r²SCAN run on amorphous InGaZnO4 (a-InGaZnO4), In atom (bonded to 6 O; 2.44 Å from the defect) at interstitial H (charge +1; as a hydroxyl; nearest metals In at 2.4 Å, Zn at 2.5 Å, Zn at 2.6 Å, In at 2.6 Å and Ga at 2.7 Å) (remark: not checked against measurements; a learned potential made the glass; without the cell's charged background, about 0.2 eV higher per unit of positive charge; with the core hole its sign may differ) finished: initial-state contribution to the In 1s binding energy shift from the average over In atoms in the defect-free film = -0.07 eV, In 1s binding energy shift without final-state effects, relative to the same atom in the absence of the defect = 0.23 eV
r²SCAN run on amorphous phase of In-Ga-Zn-O with 3:1:2 cation stoichiometry, In atom (bonded to 5 O; 2.61 Å from the defect) at an O vacancy holding two H (charge +2; as one H on metal and a hydroxyl; the missing O was bonded to 1 In, 1 Ga and 2 Zn; nearest metals Zn at 1.7 Å, Ga at 2.0 Å, Zn at 2.1 Å, In at 3.0 Å and Ga at 3.4 Å) (remark: not checked against measurements; a learned potential made the glass; includes a lasting rearrangement of the glass; without the cell's charged background, about 0.2 eV higher per unit of positive charge; with the core hole its sign may differ) finished: initial-state contribution to the In 1s binding energy shift from the average over In atoms in the defect-free film = -0.06 eV, In 1s binding energy shift without final-state effects, relative to the same atom in the absence of the defect = -0.29 eV
r²SCAN run on amorphous In-Ga oxide (In:Ga = 1:2), In atom (neighbours O at 2.11, 2.16, 2.19, 2.19, 2.20 and 2.27 Å; nearest metal Ga at 3.12 Å; 2.08 Å from the defect) at an O vacancy (charge +2; the missing O was bonded to 2 In and 2 Ga; nearest metals In at 2.1 Å, Ga at 2.4 Å, Ga at 2.5 Å, In at 2.5 Å and Ga at 3.6 Å) (remark: not checked against measurements; a learned potential made the glass; without the cell's charged background, about 0.2 eV higher per unit of positive charge; with the core hole its sign may differ) finished: initial-state contribution to the In 1s binding energy shift from the average over In atoms in the defect-free film = -0.07 eV, In 1s binding energy shift without final-state effects, relative to the same atom in the absence of the defect = 0.52 eV
r²SCAN run on amorphous phase of In-Ga-Zn-O with 3:1:1 cation stoichiometry, In atom (bonded to 5 O and 1 H; to 6 O without the defect; 2.29 Å from the defect) at an O vacancy holding one H (charge +1; as H on metal; the missing O was bonded to 3 In and 1 Ga; nearest metals Ga at 2.0 Å, In at 2.3 Å, In at 2.4 Å, In at 2.5 Å and In at 2.9 Å) (remark: not checked against measurements; a learned potential made the glass; without the cell's charged background, about 0.2 eV higher per unit of positive charge; with the core hole its sign may differ) finished: initial-state contribution to the In 1s binding energy shift from the average over In atoms in the defect-free film = 0.14 eV, In 1s binding energy shift without final-state effects, relative to the same atom in the absence of the defect = 0.30 eV
r²SCAN run on amorphous In-Ga mixed oxide with a molar In-to-Ga ratio of 2:1, In atom (bonded to 5 O; 2.87 Å from the defect) at interstitial H (charge -1; as H on metal; nearest metals Ga at 1.8 Å, In at 1.8 Å, In at 2.9 Å, Ga at 3.0 Å and Ga at 3.3 Å) (remark: not checked against measurements; a learned potential made the glass; usually not the lowest form at this charge; without the cell's charged background, about 0.2 eV higher per unit of positive charge; with the core hole its sign may differ) finished: initial-state contribution to the In 1s binding energy shift from the average over In atoms in the defect-free film = -0.13 eV, In 1s binding energy shift without final-state effects, relative to the same atom in the absence of the defect = -0.01 eV
r²SCAN run on amorphous In-Ga-Zn oxide (In:Ga:Zn = 4:2:3), In atom (with a share of the trapped electrons; neighbours O at 2.12, 2.13, 2.13 and 2.14 Å; nearest metal In at 2.89 Å; 2.88 Å from the defect) at interstitial H (charge -1; as a hydroxyl; nearest metals Zn at 2.4 Å, Zn at 2.4 Å, Ga at 2.5 Å, Zn at 2.6 Å and Ga at 2.8 Å) (remark: not checked against measurements; a learned potential made the glass; it may ionize in a larger cell; metals trap two of the electrons, and in HSE06 such forms are almost never as stable as charge +1; without the cell's charged background, about 0.2 eV higher per unit of positive charge; with the core hole its sign may differ) finished: initial-state contribution to the In 1s binding energy shift from the average over In atoms in the defect-free film = 0.13 eV, In 1s binding energy shift without final-state effects, relative to the same atom in the absence of the defect = 0.31 eV
r²SCAN run on amorphous In-Ga oxide (In:Ga = 3:1), In atom (bonded to 6 O; 3.62 Å from the defect) at an O vacancy (charge +2; the missing O was bonded to 2 In and 1 Ga; nearest metals In at 2.5 Å, In at 2.6 Å, Ga at 2.9 Å, Ga at 3.1 Å and In at 3.5 Å) (remark: not checked against measurements; a learned potential made the glass; without the cell's charged background, about 0.2 eV higher per unit of positive charge; with the core hole its sign may differ) finished: initial-state contribution to the In 1s binding energy shift from the average over In atoms in the defect-free film = 0.42 eV, In 1s binding energy shift without final-state effects, relative to the same atom in the absence of the defect = 0.23 eV
r²SCAN run on amorphous phase of In-Ga-Zn-O with 2:1:2 cation stoichiometry, In atom (bonded to 5 O; to 6 O without the defect; 2.44 Å from the defect) at an O vacancy (charge 0; the missing O was bonded to 3 In and 1 Ga; nearest metals Ga at 1.6 Å, In at 1.9 Å, In at 2.4 Å, In at 2.4 Å and Ga at 3.5 Å) (remark: not checked against measurements; a learned potential made the glass; with the core hole its sign may differ) finished: initial-state contribution to the In 1s binding energy shift from the average over In atoms in the defect-free film = -0.03 eV, In 1s binding energy shift without final-state effects, relative to the same atom in the absence of the defect = 0.36 eV